Simulation summary

[HSE06 hybrid DFT] O vacancy near the interface of a nitrided SiO2 film on Si(001), 1.1 Å into the amorphous SiO2 from interface 1, at a site bonded to 2 Si (remark: one site in one model): net spin moment (charge state +2) = 0.00 μB, shortest distance across the vacancy, Si-Si (charge state +2) = 5.03 Å
[HSE06 hybrid DFT] H interstitial near the 4H-SiC(11-20)/nitrided SiO2 interface, 0.2 Å into the 4H-SiC from interface 1, bonded to 1 N at charge +1, bonded to 1 Si at charge -1 (remark: one site in one model): net spin moment (charge state -1) = 0.00 μB, length of the H atom's shortest bond, to Si (charge state -1) = 1.666 Å, intrinsic atomic orbital (IAO) charge of the H atom (charge state -1) = -0.28 e
[HSE06 hybrid DFT] near-interface Zn_Si in an a-SiO2/a-InGaZnO4 stack, 1.0 Å into the amorphous SiO2 from interface 1, at a site bonded to 4 O (remark: one site in one model): net spin moment (charge state -1) = 1 μB, length of the Zn atom's shortest bond, to O (charge state -1) = 1.814 Å, intrinsic atomic orbital (IAO) charge of the Zn atom (charge state -1) = 1.53 e, largest Hirshfeld spin of one atom, on O (charge state -1) = 0.81 μB
[HSE06 hybrid DFT] an O vacancy with added 2 H near the interface of monoclinic HfO2(001) on amorphous SiO2, 5.9 Å into the monoclinic HfO2 from interface 1 (remark: one site in one model; its depth differs with its charge): net spin moment (charge state 0) = 0.00 μB